When orthorhombic In3Ga2P3As2 in No. 44 (+1% equibiaxial strain in (001)) is calculated with r2SCAN+D4, the energy relative to the unstrained cell is 1.545 meV/atom and the mean in-plane stress, positive in tension is 1.009 GPa.

When tetragonal silicon disulfide in No. 122 (under +3.38% shear between [110] and [001]) is calculated with SCAN+rVV10, the energy relative to the unstrained cell is 3.157 meV/atom and the shear stress is 1.375 GPa.

When rhombohedral ordered In0.6Ga0.4As in No. 160 (+3% equibiaxial strain in (0001)) is calculated with SevenNet-l3i5 (machine-learned potential), the energy relative to the unstrained cell is 13.86 meV/atom and the mean in-plane stress, positive in tension is 2.621 GPa.

When orthorhombic GaAl2As2Sb in No. 44 (+2.4% equibiaxial strain in (010)) is calculated with PBEsol+D3(BJ), the energy relative to the unstrained cell is 12.08 meV/atom and the mean in-plane stress, positive in tension is 3.219 GPa.

When wurtzite boron nitride (under +1.12% shear between [1-100] and [11-20]) is calculated with r2SCAN, the energy relative to the unstrained cell is 0.971 meV/atom and the shear stress is 4.713 GPa.

When hexagonal RuNi2Cu in No. 187 (+1% equibiaxial strain in (11-20)) is calculated with PET-OMat-S (machine-learned potential), the energy relative to the unstrained cell is 2.331 meV/atom and the mean in-plane stress, positive in tension is 3.116 GPa.

We ran PBEsol on tetragonal BaSrSn2N4 in No. 82 (ε_[110] = +0.5%, uniaxial) and found that its energy relative to the unstrained cell is 0.040 meV/atom and its uniaxial stress, positive in tension is 0.149 GPa.

We ran vdW-DF-C09 on HfZrSnSe6 in P312 (-1.5% biaxial strain in the (0001) plane) and found that its energy relative to the unstrained cell is 4.464 meV/atom and its mean in-plane stress, positive in tension is -2.010 GPa.

When rutile tin dioxide (ε_biax = +1.5% in the (100) plane, all other strains zero) is calculated with OFR2, the energy relative to the unstrained cell is 7.359 meV/atom and the mean in-plane stress, positive in tension is 6.445 GPa.

When Al3GaC2O2 in Fmm2 (-1.6% uniaxial strain along [010]) is calculated with r2SCAN+SOC, the energy relative to the unstrained cell is 2.214 meV/atom and the uniaxial stress, positive in tension is -3.918 GPa.

We ran PBEsol on chalcopyrite magnesium silicon arsenide (-2% equibiaxial strain in (110)) and found that its energy relative to the unstrained cell is 5.390 meV/atom and its mean in-plane stress, positive in tension is -1.778 GPa.

We ran PBEsol on orthorhombic K3Na6As2P in No. 71 (ε_biax = +3% in the (010) plane, all other strains zero) and found that its energy relative to the unstrained cell is 6.691 meV/atom and its mean in-plane stress, positive in tension is 1.381 GPa.

When monoclinic KSnFI2 in No. 11 (-3% equibiaxial strain in (001)) is calculated with rVV10, the energy relative to the unstrained cell is 5.392 meV/atom and the mean in-plane stress, positive in tension is -0.967 GPa.

When ScInZnSe3 in Cmcm (+2% biaxial strain in the (010) plane, other dimensions held) is calculated with PET-OMAD-S (machine-learned potential), the energy relative to the unstrained cell is 5.342 meV/atom and the mean in-plane stress, positive in tension is 1.777 GPa.

When trigonal silver dicyanamide in No. 152 (under +6.75% shear between [0001] and [11-20]) is calculated with r2SCAN, the energy relative to the unstrained cell is 0.579 meV/atom and the shear stress is 0.179 GPa.

When hexagonal LuCuSi in No. 186 (+2% equibiaxial strain in (0001)) is calculated with PET-OMat-S (machine-learned potential), the energy relative to the unstrained cell is 6.028 meV/atom and the mean in-plane stress, positive in tension is 3.108 GPa.

When TiPd2 in I4/mmm (-1% uniaxial strain along [001]) is calculated with MEAM (force field), the energy relative to the unstrained cell is 0.602 meV/atom and the uniaxial stress, positive in tension is -1.297 GPa.

We ran r2SCAN on WSe3 in Im-3 (-3% biaxial strain in the (001) plane, other dimensions held) and found that its energy relative to the unstrained cell is 28.88 meV/atom and its mean in-plane stress, positive in tension is -7.609 GPa.

We ran PET-MAD-S 1.6 (machine-learned potential) on cubic barium hexafluorostannate (BaSnF6) in No. 225 (+1.6% equibiaxial strain in (001)) and found that its energy relative to the unstrained cell is 3.770 meV/atom and its mean in-plane stress, positive in tension is 1.488 GPa.

When trigonal ordered Si0.5Ge0.5 in No. 156 (ε_biax = +4.5% in the (0001) plane, all other strains zero) is calculated with Tersoff (force field), the energy relative to the unstrained cell is 53.01 meV/atom and the mean in-plane stress, positive in tension is 8.033 GPa.

We ran MACE-MPA-0 (machine-learned potential) on α-titanium (ε_[11-20] = +1%, uniaxial) and found that its energy relative to the unstrained cell is 0.369 meV/atom and its uniaxial stress, positive in tension is 0.665 GPa.

We ran r2SCAN+rVV10 on rhombohedral Ti3Mo2Si2C7 in No. 160 (-0.75% equibiaxial strain in (0001)) and found that its energy relative to the unstrained cell is 1.478 meV/atom and its mean in-plane stress, positive in tension is -2.494 GPa.

When monoclinic ZnCd2C3N6 in No. 12 (-1% equibiaxial strain in (010)) is calculated with PBEsol, the energy relative to the unstrained cell is 1.693 meV/atom and the mean in-plane stress, positive in tension is -2.245 GPa.

We ran SevenNet-0 (machine-learned potential) on rhombohedral In2Al3As2Sb3 in No. 160 (-1.5% equibiaxial strain in (0001)) and found that its energy relative to the unstrained cell is 3.266 meV/atom and its mean in-plane stress, positive in tension is -1.193 GPa.